Calculated properties

[r²SCAN] Sr2Zn4AlInSi2 (space group C2, monoclinic): lowest q = 0 optical phonon frequency ν_opt (minus sign if imaginary) = 85.92 cm⁻¹
[GGA-PBEsol] Ba2NaIn (space group Fm-3m, cubic): lowest q = 0 optical phonon frequency ν_opt (minus sign if imaginary) = 48.93 cm⁻¹
[GGA-PBEsol] Pd4Ni (space group I4/mmm, tetragonal), +2% axial strain in the [110] direction: lowest q = 0 optical phonon frequency ν_opt (minus sign if imaginary) = 90.33 cm⁻¹
[PET-OMat-S+D3(BJ) (machine-learned potential)] Mg2AuGaSe4 (space group I-42m, tetragonal), external pressure of 6 GPa: lowest q = 0 optical phonon frequency ν_opt (minus sign if imaginary) = -36.10 cm⁻¹
[rVV10] CaMgVI6 (space group P312, trigonal), +2% biaxial (0001) strain at constant perpendicular cell length: lowest q = 0 optical phonon frequency ν_opt (minus sign if imaginary) = 42.30 cm⁻¹
[GGA-PBEsol] Tl2AgBiCl6 (space group Fm-3m, cubic): lowest q = 0 optical phonon frequency ν_opt (minus sign if imaginary) = -70.36 cm⁻¹, mean clamped-ion dielectric constant = 5.143, polarization-averaged long-wavelength refractive index = 2.268, birefringence Δn (ne − no) = 0.000
[r²SCAN] LuZr3In2 (space group P-3m1, trigonal): lowest q = 0 optical phonon frequency ν_opt (minus sign if imaginary) = 67.67 cm⁻¹
[r²SCAN] Cd4HgS4Se (space group R3m, rhombohedral): lowest q = 0 optical phonon frequency ν_opt (minus sign if imaginary) = 19.32 cm⁻¹, average lattice thermal conductivity at 300 K = 1.979 W m-1 K-1, κL (⊥ c, 300 K) = 2.539 W m-1 K-1, isotropic average of the lattice thermal conductivity tensor at 300 K in the absence of isotopic disorder = 2.027 W m-1 K-1
[r2SCAN+D3(BJ)] Tl2Ga2S3Te (space group P3m1): lowest q = 0 optical phonon frequency ν_opt (minus sign if imaginary) = 17.13 cm⁻¹
[GGA-PBEsol] antiperovskite Mg3NAs (space group Pm-3m), at 5 GPa: lowest q = 0 optical phonon frequency ν_opt (minus sign if imaginary) = 161.5 cm⁻¹
[GGA-PBEsol] CuZn2AlSe4 (space group I-42m, tetragonal): lowest q = 0 optical phonon frequency ν_opt (minus sign if imaginary) = 65.29 cm⁻¹
[MACE-MPA-0 (machine-learned potential)] Ta2HfC3 (space group Immm, orthorhombic): lowest q = 0 optical phonon frequency ν_opt (minus sign if imaginary) = 109.9 cm⁻¹
[r²SCAN] Ag2ZnSiSSe3 (space group Cm, monoclinic): lowest q = 0 optical phonon frequency ν_opt (minus sign if imaginary) = 40.92 cm⁻¹
[GGA-PBEsol] GaSbO4 (space group P2/c, monoclinic): lowest q = 0 optical phonon frequency ν_opt (minus sign if imaginary) = 156.7 cm⁻¹, mean clamped-ion dielectric constant = 4.777, polarization-averaged long-wavelength refractive index = 2.186
[HISS] ZrNi2Si2 (space group I4/mmm, tetragonal), ε_biax = +2.4% in the (001) plane: lowest q = 0 optical phonon frequency ν_opt (minus sign if imaginary) = 166.9 cm⁻¹
[SevenNet-0 (machine-learned potential)] TaPd (space group P4/nmm, tetragonal), +1.6% axial strain in the [100] direction: lowest q = 0 optical phonon frequency ν_opt (minus sign if imaginary) = 85.80 cm⁻¹
[r²SCAN] Mg2C3 (space group C2/m, monoclinic), +2.4% axial strain in the [001] direction: lowest q = 0 optical phonon frequency ν_opt (minus sign if imaginary) = 232.0 cm⁻¹
[PET-OMat-S (machine-learned potential)] HfTiZnIn (space group P4mm, tetragonal): lowest q = 0 optical phonon frequency ν_opt (minus sign if imaginary) = 88.02 cm⁻¹
[HSE] K2Na2PbO4 (space group C2/m, monoclinic): lowest q = 0 optical phonon frequency ν_opt (minus sign if imaginary) = 90.04 cm⁻¹
[r²SCAN] Sc2InAlN4 (space group Pm, monoclinic), -1% axial strain in the [010] direction: lowest q = 0 optical phonon frequency ν_opt (minus sign if imaginary) = 116.4 cm⁻¹, mean clamped-ion dielectric constant = 5.867, polarization-averaged long-wavelength refractive index = 2.422
[HSE] Ti2Co (space group I4/mmm, tetragonal), external pressure of 2 GPa: lowest q = 0 optical phonon frequency ν_opt (minus sign if imaginary) = 233.2 cm⁻¹
[SevenNet-0 (machine-learned potential)] V2NbFe (space group Fm-3m, cubic): lowest q = 0 optical phonon frequency ν_opt (minus sign if imaginary) = 107.8 cm⁻¹
[PET-OMAD-S (machine-learned potential)] Ti4Pt4Pb3Si (space group Amm2, orthorhombic): lowest q = 0 optical phonon frequency ν_opt (minus sign if imaginary) = 61.12 cm⁻¹, average lattice thermal conductivity at 300 K = 7.244 W m-1 K-1, isotropic average of the lattice thermal conductivity tensor at 300 K in the absence of isotopic disorder = 7.287 W m-1 K-1
[PET-OMat-S (machine-learned potential)] Sc2HfN2 (space group Immm, orthorhombic): lowest q = 0 optical phonon frequency ν_opt (minus sign if imaginary) = 170.7 cm⁻¹